Simulation summary

Task: estimate the DFT-r2SCAN result for NbMnRuSn in F-43m.
Answer: reflectivity at 450 nm 52 %, reflectivity at 550 nm 51 %, reflectivity at 633 nm 50 % and reflectivity at 650 nm 50 %

Task: estimate the DFT-r2SCAN result for Sc4CoGa12 in Im-3m.
Answer: color coordinate L* 80, redness (a*) 0.00, color parameter b* 1 and metric chroma C*_ab 1

Q: What does DFT-r2SCAN give for Ba2PdF6 in Cmce?
A: The Ba 5p orbital occupancy per atom is 5.9, the occupied Ba 5p band center relative to the valence band maximum is -10.62 eV, the Pd 4d orbital occupancy per atom is 8.4, the occupied Pd 4d band center relative to the valence band maximum is -1.13 eV, the F 2p orbital occupancy per atom is 5.7 and the occupied F 2p band center relative to the valence band maximum is -3.61 eV.

Q: What does r²SCAN with spin–orbit coupling give for Mg2CdO3 in P-3m1?
A: The hole-band spin splitting is 0.00 meV, the VB spin-splitting coefficient α is 0.00 eV Å, the energy separation of the spin-split conduction bands is 0.00 meV and the spin-splitting parameter α of the conduction band is 0.00 eV Å.